[PBE0] Ti8Ga8Ac8Sr7BaO48 (space group F-43m): electronic permittivity = 4.49, lowest optical vibration at Γ = -68 cm⁻¹, highest vibration at Γ, with the longitudinal shift = 809 cm⁻¹
[Boltzmann equation in PET-MAD, on a structure that the potential relaxed and DFT didn't] KMgGaAl2P4 (space group R3m), temperature: 300: mean lattice thermal conductivity at 300 K by the Boltzmann equation in a learned potential = 8.44 W/(m K), lattice thermal conductivity in its best direction at 300 K by the Boltzmann equation in a learned potential = 11.27 W/(m K), lattice thermal conductivity in its worst direction at 300 K by the Boltzmann equation in a learned potential = 2.79 W/(m K), ratio of the best direction's lattice thermal conductivity to the worst's at 300 K by the Boltzmann equation in a learned potential = 4.04, mean lattice thermal conductivity with one isotope of each element at 300 K by the Boltzmann equation in a learned potential = 8.57 W/(m K), mean width of the phonons, as a share of their frequency, at 300 K by the Boltzmann equation in a learned potential = 1.03 %
[DFT-PBEsol] Be4Ni4P (space group R3m), (11-20) facet, spin polarisation off: work function = 5.01 eV
[hybrid DFT (HSE06)] Pb3As4O9 (space group R3): calculated least direct gap = 3.94 eV, density = 4.95 g/cm³